* SrCu2GeS3Se [P1]: PET-OMat-S+D3(BJ) (machine-learned potential) formation energy per atom -0.80 eV per atom